DFT results

compound & symmetry & system & theory & remark & ⁹¹Zr dipolar hyperfine term T (A∥ = a$_{iso}$ + 2T) [MHz] \\
\hline
monoclinic ZrO$_2$ & P2$_1$/c, No. 14 & complex formed by a nitrogen-on-oxygen substitution and a tantalum-on-zirconium substitution, charge +1, spin 1/2, on the O site with 3 Zr at a mean 2.09 Å, about C1 symmetry, nucleus: Zr with 6 O at 2.06 to 2.25 Å and 1 N at 2.18 Å, 2.18 Å from the atom with the most spin & DD-PBE0 on HSE06 geometries & hardly checked against measurements for such a metal; this charge is never the stable one; the isotropic part lacks core polarization & -1.36 \\
HfZrO4 & Pc & N on O's site next to Si on Hf's site, polar orthorhombic phase, Hf and Zr in alternate (001) planes, charge 0, spin 1/2, on the O site with 2 Hf and 1 Zr at a mean 2.11 Å, about C1 symmetry, nucleus: Zr with 6 O at 2.11 to 2.31 Å and 1 N at 2.32 Å, 2.32 Å from the atom with the most spin & DD-PBE0 on HSE06 geometries & this charge is never the stable one; the isotropic part lacks core polarization & 0.46 \\
orthorhombic HfO$_2$ & Pca2$_1$, No. 29 & complex formed by a zirconium-on-hafnium substitution and a zirconium-on-hafnium substitution, charge -1, spin 1/2, about C1 symmetry, nucleus: Zr with 7 O at 2.08 to 2.27 Å, part of the defect and with the most spin & DD-PBE0 on HSE06 geometries & hardly checked against measurements for such a metal; the electron may be partly the host's own; the orbital term is left out, and may be large; the isotropic part lacks core polarization & -12.5 \\
alpha-quartz SiO$_2$ & P3$_2$21, No. 154 & complex formed by a tin-on-silicon substitution and a zirconium-on-silicon substitution, charge +1, spin 1/2, about C1 symmetry, nucleus: Zr with 6 O at 1.89 to 2.74 Å, part of the defect, 2.33 Å from the atom with the most spin & HSE & the isotropic part lacks core polarization & 0.20 \\
zircon-type ZrSiO$_4$ & - & complex formed by the hydrogen interstitial and the hydrogen interstitial, charge +1, spin 1/2, about C1 symmetry, nucleus: Zr with 8 O at 2.16 to 2.49 Å, with the most spin & DD-PBE0 on HSE06 geometries & hardly checked against measurements for such a metal; this charge is never the stable one; the orbital term is left out, and may be large; the isotropic part lacks core polarization & 25.4 \\